Task: estimate the SevenNet-0 (machine-learned potential) result for YNbO₄ (yttrium niobate) in P-4m2.
Answer: lowest optical phonon frequency at Γ (imaginary shown as negative) -140.0 1/cm

When unstrained MnS (α, Fm-3m) is measured, the ordered moment is 5 μB (for Mn, low temperature, neutron diffraction).
Q: What does GGA-PBEsol give for MnS in R-3m (+3.6% biaxial strain in the (0001) plane)?
A: The reciprocal of the direction-averaged inverse hole effective mass is 0.241 m0, the maximum local spin moment is 3.994 μB and the mean in-plane stress σ_∥ (positive = tensile) is 4.841 GPa.

Task: estimate the PET-OMat-S (machine-learned potential) result for double perovskite cesium silver antimony bromide in Fm-3m.
Answer: longitudinal sound speed in the polycrystalline material 2.724 km/s, shear sound speed (polycrystalline) 1.304 km/s and Debye temperature derived from elastic moduli 131.3 K

Q: What does revPBE give for PbTiO₃ (lead titanium oxide) in Pm-3m (remark: doubtful)?
A: The electron band mass is 0.65 m0.

Task: estimate the GGA-PBEsol result for Hf1 O6 Pb2 Ti1 in Pmm2 ((001) biaxial strain, ε = +0.5%) (remark: without LO-TO splitting).
Answer: highest-frequency Γ mode without LO–TO splitting 711 1/cm

Task: estimate the PBE+D3(BJ) result for In3 Sb3 Se1 Te8 in Cm.
Answer: minimum first-shell coordination distance d_min of Se 2.719 Å and longest center-to-vertex distance in the Se coordination polyhedron 2.755 Å

Q: What does WC give for Al2 Ga1 In1 N4 in Pm ((001) biaxial strain, ε = +2%)?
A: The reciprocal of the direction-averaged inverse hole effective mass is 0.512 m0.

Task: estimate the GGA-PBEsol result for O4 Si1 Sn1 in Cmmm ((100) biaxial strain, ε = -4.5%).
Answer: a 6.417 Å, b-axis length 6.147 Å, cell parameter along the c axis 2.824 Å, crystal density 6.285 g cm⁻³, mean NN distance 1.815 Å and minimum first-shell coordination distance d_min of O 1.780 Å

Q: What does PET-OMat-S+D3(BJ) (machine-learned potential) give for Ga6 In2 S3 Se5 in P3m1 (at p = 1.5 GPa)?
A: The mean atomic volume is 23.5 Å3/atom.

Q: What does DFT-LDA give for C3 Ge1 Si4 in Pmm2 (at p = 2 GPa)?
A: The mean atomic volume is 13.0 Å3/atom.

Task: estimate the GGA-PBE result for CdZnSn2O6 in R3 (-0.5% biaxial strain in the (0001) plane).
Answer: a 5.451 Å, cell parameter along the c axis 14.77 Å, crystal density 6.700 g cm⁻³, mean NN distance 2.084 Å, minimum first-shell coordination distance d_min of Cd 2.228 Å and longest center-to-vertex distance in the Cd coordination polyhedron 2.495 Å

Q: What does GGA-PBEsol give for CoSi2 in I4/mmm (at 4 GPa)?
A: The average DOS within approximately ±0.2 eV of the Fermi level is 0.339 states/eV per atom, the average band velocity magnitude at E_F is 5.985 10⁵ m/s and the ΔH relative to P-3m1 is 56.81 meV/atom.

Q: What does GGA-PBEsol give for Hf1 O8 Ti3 in I-42m?
A: The formation energy from the elements is -3.21 eV atom⁻¹.

Q: What does GGA-PBE give for SnSi4Ge5 in Imm2?
A: The calculated band-gap energy is 0.17 eV.

Task: estimate the PBE+D3(BJ) result for Mo3 S6 Se2 Ta1 in Imm2.
Answer: formation energy from the elements -0.98 eV atom⁻¹

Q: What does GGA-PBEsol give for MgZn2O3 in Cm?
A: The reciprocal of the direction-averaged inverse hole effective mass is 0.658 m0.

Q: What does MACE-MPA-0 (machine-learned potential) give for Al1 Ga2 In1 S6 in R3?
A: The C44 is 12.74 GPa, the Poisson's ratio (Voigt–Reuss–Hill average) is 0.378, the longitudinal sound speed in the polycrystalline material is 5.144 km/s, the shear sound speed (polycrystalline) is 2.279 km/s and the Debye temperature derived from elastic moduli is 284.8 K.

Task: estimate the vdW-DF-C09 result for Bi1 Cu1 O2 in Immm ((010) biaxial strain, ε = -2.25%).
Answer: calculated lowest direct band-gap energy E_dir 0.528 eV

Task: estimate the CHGNet 0.3.0 (machine-learned potential) result for HfTiO4 in Pmmm.
Answer: mean atomic volume 11.7 Å3/atom

Task: estimate the SevenNet-0 (machine-learned potential) result for CdZnO2 in P-4m2.
Answer: formation energy from the elements -1.23 eV atom⁻¹

Q: What does r²SCAN give for Al2 In1 N4 Sc1 in P3m1 ((10-10) biaxial strain, ε_∥ = +2%, ε_⊥ = 0)?
A: The reciprocal of the direction-averaged inverse hole effective mass is 0.813 m0, the ΔE vs. the undeformed cell is 12.05 meV/atom and the mean in-plane stress σ_∥ (positive = tensile) is 7.328 GPa.

Q: What does GGA-PBE give for Au2ZnSnS4 in I-42m?
A: The formation energy from the elements is -0.21 eV atom⁻¹.

Task: estimate the MACE-MPA-0 (machine-learned potential) result for Ga7P6As in Imm2 (remark: without LO-TO splitting).
Answer: highest-frequency Γ mode without LO–TO splitting 362 1/cm

Task: estimate the GGA-PBE result for Cu2 Ga1 In1 O4 in P-3m1.
Answer: mean atomic volume 12.9 Å3/atom

Task: estimate the GGA-PBE result for Ge2 Pb1 Si1 in Cm (50% unlike-species pairs, P1 ordering).
Answer: average DOS within approximately ±0.4 eV of the Fermi level 0.177 states/eV per atom and E − E(Cm ordering) 43.57 meV/atom

Task: estimate the GGA-PBE result for Mg1 O2 Sn1 in P4/nmm.
Answer: reciprocal of the direction-averaged inverse hole effective mass 1.033 m0

Q: What does GGA-PBE give for Sc2Ta2Al3GaSi4 in C2 (-1% biaxial strain in the (001) plane)?
A: The a is 9.016 Å, the b-axis length is 8.534 Å, the cell parameter along the c axis is 5.107 Å, the crystal density is 6.043 g cm⁻³, the mean NN distance is 2.662 Å and the minimum first-shell coordination distance d_min of Ga is 2.676 Å.

Task: estimate the GGA-PBE result for C2 Ge1 Hg1 Zr4 in P-6m2.
Answer: mean atomic volume 17.4 Å3/atom

Task: estimate the PET-OMat-S (machine-learned potential) result for a nanosheet of S7 Se1 Sn3 Zr1.
Answer: in-plane ⟨Y_2D⟩ 55.85 N/m

Experimentally, CdO (Fm-3m) has an optical gap of 2.3 eV (undoped).
Q: What does r²SCAN give for wurtzite cadmium(II) oxide in P6₃mc?
A: The calculated band-gap energy is 0.18 eV.

Task: estimate the GGA-PBEsol result for Al2 O6 Sc1 Y1 in P-3m1 (at p = 5 GPa).
Answer: reciprocal of the direction-averaged inverse hole effective mass 1.155 m0

Task: estimate the GGA-PBEsol result for Cs2HgSe in P4/mmm (P4/mmm order with 33% unlike pairs).
Answer: mean atomic volume 38.6 Å3/atom